First-principles data

bare Mo(211) surface, recoil ejection of Mo from the surface, kick along the outward normal to the Mo atom, which has 8 Mo-Mo bonds to the surface and is outermost, 0.97 nm² cell at 0 K
functional: r²SCAN molecular dynamics
remark: not checked against measurements
estimated outward kinetic energy of the ejected Mo atom after a recoil of 7.444 eV: 0.31 eV
estimated outward kinetic energy of the ejected Mo atom after a recoil of 9.891 eV: 2.80 eV